Compound & Symmetry & Case & Method & Remark & Result \\
\hline
amorphous Si3N4 surface terminated with 4.3 NH2 and 4.3 NH per nm² & - & etch step (*N)2SiF2 + HCl(g) → (*N)SiClF2 + *NH (HCl breaking the Si-N back bond; once the site has reacted with 1 HF), at the silicon atom that originally has 1.59 and 1.60 Å Si-F bonds and 1.71 and 1.73 Å Si-N bonds, losing the 1.71 Å bond, 1.16 nm² per cell & r2SCAN+rVV10 & one patch of a glass that a learned potential made; one site of one small amorphous model; the saddle covers only a later part of the step; the saddle may be that of another motion; the surface is metastable, as it has a lower form; so low a frequency is only rough & lower bound on the transition state's imaginary frequency 60 cm-1 \\
otherwise H-covered Si(110) & - & reaction Cl* + H* → HCl(g) (recombinative desorption) at two top atoms that face each other across a trough (Si-Cl and Ge-H), 1.25 nm² cell & r2SCAN+rVV10 & this method missed its lab check on barriers & activation barrier 2.68 eV; reverse barrier (from the adsorbed products) 0.06 eV; overall barrier (largest rise from any state to a later one, desorption included) 2.84 eV \\
hexagonal GaN & - & As at the N position next to As at the N position, net spin moment: 0 μB for charge +2, 1 μB for charge +1 & r2SCAN meta-GGA & such barriers missed their lab check, and real ones can be far lower & classical capture barrier from the configuration-coordinate curves (electron capture at charge +2) 0.28 eV; Marcus capture barrier (electron capture at charge +2) 0.37 eV; classical capture barrier from the configuration-coordinate curves (hole capture at charge +1) 0.01 eV; Marcus capture barrier (hole capture at charge +1) 0.02 eV \\
Nb_Ta defect 4.6 Å below the Ta(110) surface & - & - & BEEF-vdW on rescaled rev-vdW-DF2 geometries & the same calculation in rev-vdW-DF2 missed its lab check on pure metals & substitution energy (Nb taken from solid Nb, Ta returned to solid Ta) -0.01 eV \\
wurtzite AlN & #186 & Ce at the Al position, charge-neutral paramagnetic centers with 1 unpaired electron, N_def = 1×10^20 cm^-3 & r2SCAN + T-matrix and Boltzmann transport & this method missed its lab check; leaves out scattering by the defect's spin or reorientation & mean phonon-defect scattering rate from the force-constant change alone (2 THz) 1.2 ns⁻¹; mean phonon-defect scattering rate from the force-constant change alone (3 THz) 8.4 ns⁻¹; mean phonon-defect scattering rate from the force-constant change alone (4 THz) 51 ns⁻¹; mean phonon-defect scattering rate from the force-constant change alone (6 THz) 210 ns⁻¹; mean phonon-defect scattering rate from the force-constant change alone (8 THz) 110 ns⁻¹; mean phonon-defect scattering rate from the force-constant change alone (12 THz) 46 ns⁻¹ \\
amorphous In-Zn oxide (In:Zn = 2:1) & - & O atom (bonded to 2 In and 2 Zn at 1.89 to 2.28 Å), defect-free, quenched sample 3 & HSE06 on r2SCAN geometries & such values missed their lab check; a learned potential made the glass & quadrupole coupling C_Q of ¹⁷O -3.49 MHz \\
a-InGaO (In:Ga = 1:5) & - & O atom (bonded to 1 In and 2 Ga; 3.16 Å from the defect) at an O vacancy holding one H (charge -1; as H on metal; the missing O was bonded to 1 In and 2 Ga; nearest metals Ga at 1.4 Å, Ga at 1.6 Å, In at 2.4 Å, Ga at 2.9 Å and Ga at 3.4 Å) & LAK on r2SCAN geometries & such values missed their lab check; a learned potential made the glass; metals trap two of the electrons, and in HSE06 such forms are almost never as stable as charge +1 & quadrupole coupling C_Q of ¹⁷O 5.23 MHz \\
3C-SiC & F-43m & Si on C's site, 3C polytype, charge +1, spin 1/2, about Cs symmetry, nucleus: Si with 3 C at 1.86 to 1.88 Å and 1 Si at 2.16 Å, 2.16 Å from the atom with the most spin, mean of 2 alike & PBEsol on HSE06 geometries & the isotropic part lacks core polarization & isotropic ²⁹Si hyperfine coupling a 4.15 MHz; axial ²⁹Si hyperfine coupling b (A∥ = a + 2b) -2.45 MHz \\
a-InGaO (In:Ga = 1:2) & - & Ga atom (bonded to 5 O at 1.83 to 2.32 Å), quenched sample no. 6, free of defects & HSE06 on r2SCAN geometries & such values missed their lab check; a learned potential made the glass & quadrupole coupling C_Q of ⁷¹Ga 27.2 MHz \\
zincite (ZnO) & - & C in an interstitial position, q = +1, S = 1/2, no electron-phonon scattering, defect density 1e20 cm⁻³, orientational average & HSE06 (partly with r2SCAN force constants) + T-matrix and Boltzmann transport & the same calculation in r2SCAN missed its lab check on dopants that give free carriers; the defect's scattering is probably a little low; leaves out scattering by the defect's spin or reorientation; from a small supercell, whose images affect the defect strongly; rough, as an atom is too loosely held to be harmonic & lattice thermal conductivity at 300 K (with only the defect's force-constant change, as if it had no mass) 35.5 W/(m K) \\
Ge(110):H (1 H per top Ge) & - & etch step (*Ge)(*GeH)2Ge(OCH3) + H2O(g) → (*Ge)(*GeH)Ge(OCH3)(OH) + *GeH2 (H2O breaking the Ge-Ge chain bond), 1.36 nm² supercell & transition-state theory on RPBE//r2SCAN+rVV10 & r2SCAN+rVV10 missed its lab check on barriers & log10 of the rate of crossing the barrier in s⁻¹ (from the gas at 1 Torr, per free site, 25 °C) -38.0; log10 of the rate of crossing the barrier in s⁻¹ (from the gas at 1 Torr, per free site, 250 °C) -20.6; log10 of the rate of crossing the barrier in s⁻¹ (from the gas at 1 Torr, per free site, 600 °C) -11.3 \\
CCCHCCC(ads) → CCHCC(ads) + C2(ads) on IrAl(110) (Al/Ir termination, Al precoverage 15.6 nm⁻²) & - & 1.02 nm² surface supercell & rev-vdW-DF2 & this method missed its lab check on clean surfaces' barriers; the surface itself rearranges; an adsorbed state may be short-lived; the barrier may be too high, as the path starts above the reactants' lowest state & activation barrier from the adsorbed reactant 1.91 eV; reverse activation barrier from the separately adsorbed products 1.43 eV \\
CoSi2 & #225 & one extra Zn atom, on a Co site, having kicked out the Co atom & DFT (PBEsol) & not checked against measurements & formation energy relative to that of Zn's most stable site (extreme Co-rich limit, where a native defect costs no energy) 0.37 eV; formation energy relative to that of Zn's most stable site (extreme Si-rich limit, where a native defect costs no energy) 0.96 eV; formation energy relative to that of Zn's most stable site (chemical potentials midway between their two extremes) 0.53 eV \\
SiH2CH3 adsorbed on the CH3-precovered Si-terminated NiSi2(111) surface (5.2 CH3/nm²) & - & 1.15 nm² surface supercell & RPBE//rev-vdW-DF2 & the same calculation in rev-vdW-DF2 missed its lab check on clean surfaces & formation energy (against CH4(g), SiH4(g) and H2(g)) 0.69 eV; change in adsorption energy from the clean surface (positive if weaker) 0.62 eV \\
gaseous Si(NH2)4 & - & name: tetraaminosilane & binary-encounter-Bethe (BEB) theory on G0W0 levels//ωB97X-D3(BJ) & not checked against measurements & total electron-impact ionization cross section at 10 eV 0.152 Å²; total electron-impact ionization cross section at 12 eV 0.957 Å²; total electron-impact ionization cross section at 15 eV 2.45 Å²; total electron-impact ionization cross section at 20 eV 5.46 Å²; total electron-impact ionization cross section at 30 eV 9.90 Å²; total electron-impact ionization cross section at 50 eV 13.7 Å² \\
substitutional K on the Ta site in amorphous TaC & - & site average & r2SCAN meta-GGA & not checked against measurements; a learned potential made the glass; some hops differ from the host atom's; only 1 site gave a value; sites were chosen for an easy hop of the host's atom & activation energy of the vacancy hop relative to Ta's own (barrier difference less binding) -2.52 eV \\